r2SCAN+rVV10 run on a-SiO2 (4.1 F/nm²), surface Si atom (bonded to 4 O, and to N of the adsorbate; 1.2 Å below the adsorbate-free surface's top heavy atom) beside intact adsorbed Hf(NEt2)4, coverage 0.69 per nm² (remark: one small patch, and a learned potential made the glass; the surface is metastable, as it has a lower form) finished: shortest Si–O bond = 1.67 Å, maximum Si–O bond length = 1.81 Å, surface–adsorbate Si–N bond length = 1.90 Å
rev-vdW-DF2 run on bare CoSi2(111), ending in a Si-Co-Si trilayer, ordered monolayer of the amine C18H39N (R-NH2 → RNH2*, R = octadecyl), 3.28 molecules per nm², 2 per cell (remark: this kind of calculation missed its lab check; such tilts were far too large) finished: average angle between the molecular tails and the surface normal = 54.5 degrees
DFT-r2SCAN run on Ti diffusion along the Σ3 (111)[1-10] symmetric tilt grain boundary in fcc Ir (remark: this method missed its lab check) finished: activation enthalpy of diffusion in the [1-10] direction, including any defect formation enthalpy = 3.74 eV, activation enthalpy of diffusion in the [11-2] direction, including any defect formation enthalpy = 3.74 eV, minimum activation energy over directions, referenced to bulk diffusion = -0.70 eV, minimum Qgb plus segregation energy, relative to lattice diffusion = -0.83 eV
ωB97X-D3(BJ) run on the gas-phase ligand exchange Nb(CH3)3Cl2 + BH3 → NbH(CH3)2Cl2 + BH2CH3 finished: relative entropy of the transition state with respect to the separated reactants at 298 K and 1 bar, singlet pathway = -143.9 J/(mol K), zero-point energy correction to the transition-state enthalpy relative to separated reactants, singlet pathway = 12.4 kJ mol⁻¹
DFT-HSE06 run on β-Si3N4, complex of a germanium-for-silicon substitution and a hafnium-for-silicon substitution, net spin 1 μB at charge -1 and 0 μB at charge -2, in a metastable form at charge -2 (remark: one charge is never the lowest (negative U)) finished: ΔQ in the one-dimensional configuration coordinate diagram (-1/-2) = 2.24 amu^½ Å, maximum displacement of any atom between the q = -1 and q = -2 geometries = 0.22 Å
r2SCAN-D4/SMD//B3LYP-D4 run on aqueous hydrolysis of the silicon model compound SiF3-SiH(SiH3)2 at the Si-Si bond, 3 further explicit waters, in pure water, associative path (remark: this method missed its lab check; the change with temperature is unreliable) finished: log10 of the per-bond transition state theory rate in s⁻¹ at 80 °C in pure H2O = 1.3, log10 of the per-bond transition state theory rate in s⁻¹ at 160 °C in pure H2O = 1.9
r2SCAN with semicore states run on amorphous indium gallium oxide with an atomic In:Ga ratio of 2:1, In atom (bonded to 6 O at 2.12 to 2.33 Å), defect-free, quenched sample 4 (remark: such values missed their lab check, which had only other elements; a learned potential made the glass) finished: C_Q(¹¹⁵In) = -138 MHz
PBE0-D3(BJ)/SMD//B3LYP-D4 run on the aqueous oxidation of the Si-Si bond of Si(OH)3-SiH2F (a cluster model of silicon) by peracetic acid, 3 further explicit waters, etchant at 1 mol/L, multistep oxidation (remark: this method missed its lab check; in ωB97M-V/SMD it lies below a neighboring minimum, so is no barrier from that side) finished: ΔG at 25 °C from the separated reactants to the first transition state (Si–O bond formation with hydrogen transfer) = 21.8 kJ mol⁻¹
RPBE//rev-vdW-DF2 run on the reaction MoO2(CH3)I* → MoO2I* + CH3* on Mo(111) (remark: this method puts whole depositions too far uphill; a pose with a barely broken bond is lower) finished: reaction energy for separately adsorbed reactants and products = -0.42 eV
r2SCAN on r2SCAN+rVV10 geometries run on hexagonal La2O3 with a bare (0001) surface, surface O atom (bonded to O and 3 La; 1.4 Å below the adsorbate-free surface's top heavy atom) beside reacted F2 (split into 2 × F (on La)), coverage 0.83 per nm² (remark: other products may be lower) finished: ground-state Bader charge of O = -0.76 e
HSE06-D3(BJ)//r2SCAN+rVV10 run on silicon (100) surface in the 2×1 reconstruction with one hydrogen atom at each end of every dimer, etch step H2O2(g) → H2O (near the surface, with no covalent bond to it) + O (on the site's neighbour Si and a further Si), with the surface's Si-Si parted (the first reaction of H2O2 near the Si-Si back bond of (*Si)2(*SiH)SiH; biaxially strained by +2%), 1.23 nm² cell (remark: r2SCAN+rVV10 missed its lab check on barriers; another bond may react more easily) finished: activation energy from the adsorbed state = 1.10 eV, relative TS energy (separated reactants = 0) = 0.83 eV, Ea (reverse) = 5.80 eV, effective barrier (largest energy rise from an earlier to a later state along the pathway) = 1.10 eV
HSE06 on r2SCAN geometries run on cubic Ge in Fd-3m, 90° Shockley partial dislocation with an Na interstitial, Burgers vector 1/6⟨112⟩, line along ⟨110⟩, glide plane (111), core structure: glide set, with the double-period reconstruction, one defect per 16.1 Å of line (remark: not checked against measurements; an electronic state is unsure) finished: equilibrium charge state q at the dislocation core for EF = E_VBM + Eg/2 = 1 e, stable q (bulk site, EF − EV = Eg/2) = 1 e
RPBE run on S diffusing along the Σ11 (113)[1-10] STGB of fcc Au (remark: the same calculation in r2SCAN missed its lab check) finished: activation enthalpy of diffusion in the [1-10] direction, including any defect formation enthalpy = 0.49 eV, activation enthalpy of diffusion in the [33-2] direction, including any defect formation enthalpy = 0.57 eV, minimum activation energy over directions, referenced to bulk diffusion = 0.05 eV, minimum Qgb plus segregation energy, relative to lattice diffusion = -0.26 eV
PBE0-D3(BJ)//ωB97X-D3(BJ) run on gas-phase reaction CoCp2 + Si(OCH3)(OSiH3)3 → Co(CH3O)Cp + Si(OSiH3)3(cyclo[CHCHCHCHCH]), second reactant: a molecular model of a methoxy group; surface modeled: silica (remark: not checked against measurements) finished: ΔH of reaction at 298 K = 164.7 kJ mol⁻¹
LAK on r2SCAN geometries run on amorphous indium gallium oxide with an atomic In:Ga ratio of 1:2, O atom (bonded to 1 In and 2 Ga at 1.82 to 2.18 Å), defect-free, quenched sample 8 (remark: such values missed their lab check; a learned potential made the glass) finished: C_Q (e²qQ/h) of ¹⁷O = 5.70 MHz
HISS run on H_i near the interface between amorphous SiO2 and β-Ga2O3(-201), 0.1 Å into the β-Ga2O3 from interface 2, bonded to 1 O at charge +1, bonded to 1 Ga at charge -1, Fermi level at the VBM of β-Ga2O3, against H2 molecules (remark: one site in one model; the H stays a proton, with its electrons on the stack's own atoms; not checked against measurements) finished: defect formation energy in charge state 0 = 1.24 eV
ωB97X-D3(BJ) run on SiF(OCH3)3 + CH3OH → Si(OCH3)4 + HF protolysis transition state in the gas phase, singlet path finished: r_H–F (forming bond) = 1.28 Å, BO_Mayer(H–F) of the forming bond = 0.34
LAK on r2SCAN geometries run on amorphous phase of In-Ga-Zn-O with 4:2:3 cation stoichiometry, H on metal at an O vacancy holding one H (charge -1; with two electrons trapped on metals) (remark: such values missed their lab check, which had only other elements; a learned potential made the glass; most sites may ionize in a larger cell; some sites include a lasting rearrangement of the glass; most sites are probably less stable than at charge +1) finished: mean magnitude of the ²H quadrupolar coupling constant C_Q over 23 sites = 0.061 MHz, ²H C_Q magnitude (min. of 23 sites) = 0.027 MHz, unsigned quadrupolar coupling C_Q of the ²H nucleus, greatest value among 23 sites = 0.091 MHz, site-to-site variation in the absolute ²H quadrupole coupling constant C_Q (1σ, 23 sites) = 0.017 MHz, mean ²H abs(C_Q), 3 sites bonded to 1 Ga = 0.080 MHz, average of abs(C_Q) for hydrogen-2 over the 5 sites where it is bound to 1 Ga and 1 Zn = 0.066 MHz
DFT-HSE06 run on AlAs, arsenic vacancy, net spin 1 μB at charge 0 and 0 μB at charge -1 (remark: one charge is never the lowest (negative U)) finished: ΔQ in the one-dimensional configuration coordinate diagram (0/-1) = 3.68 amu^½ Å, maximum displacement of any atom between the q = 0 and q = -1 geometries = 0.24 Å
DFT-HSE06 run on 4H-SiC, complex of an arsenic-for-silicon substitution and a boron-for-carbon substitution, 4H polytype, charge +1, spin 1/2, on the quasi-cubic site of C and the quasi-cubic site of Si, about C1 symmetry, nucleus: Si with 3 C at 1.88 to 1.89 Å and 1 B at 1.93 Å, 1.93 Å from the atom with the most spin (remark: probably depends on the cell's size; the isotropic part lacks core polarization) finished: weakest principal silicon-29 hyperfine coupling = 18.3 MHz, middle principal silicon-29 HFC value by magnitude = 18.5 MHz, largest-magnitude principal component of A(²⁹Si) = 19.4 MHz
ωB97M-V/SMD//B3LYP-D4 run on first transition state in the aqueous cleavage of the Si-N bond of SiF2-NH in the ring SiF2NH(SiH2NH) (a cluster model of silicon nitride) by OH⁻, 3 further explicit waters, etchant at 1 mol/L, associative path; at this point: Si-O forms and H transfer finished: WBI(Si–N_leaving) = 0.80, IAO net charge q(Si) of the central atom = 1.93 e, leaving-nitrogen IAO charge = -1.21 e, Wiberg bond index (WBI) for the incipient Si–O bond = 0.05
ωB97M-V/C-PCM//B3LYP-D4 run on aqueous Si-Si bond oxidation by H2O2 with added HCl in the Si(SiH3)3-SiH3 cluster used to model silicon, 3 further explicit waters, etchant at 1 mol/L, its parts already together, one-step oxidation (remark: this method missed its lab check) finished: ΔG of the reactant complex vs. separated reactants (25 °C) = 34.0 kJ mol⁻¹, GTS − G_reactants (separated reactants) for making 2 Si-O bonds, breaking Si-Si and O-O and transferring 2 H, at 25 °C = 133.9 kJ mol⁻¹, ΔG of the product complex vs. separated reactants (25 °C) = -450.1 kJ mol⁻¹
RPBE run on a single Pd adatom on bare C54-TiSi2(001), including any reaction with the surface (remark: the same calculation in r2SCAN+rVV10 missed its lab check; may include a change of the surface itself; it reacts with the surface, and a lower structure may well be missing; the thin slab distorts; the surface is metastable, as it has a lower form) finished: binding energy relative to the free atom (positive = bound) = 4.12 eV
RPBE run on interfacial Bi at coincident Cu(111)/w-AlN(000-1) (N-terminated), one solute atom per 0.72 nm², matched at 13:9 surface cells, rotated by 13.9°, AlN strained by -2.2% and -2.2% (remark: not checked against measurements; an idealized interface, with no sites tried inside the AlN; the cell's two interfaces act on each other across the thin layer; may depend strongly on the coverage) finished: solute segregation energy to the lowest-energy site from a substitutional site in bulk Cu (negative if bound) = -1.33 eV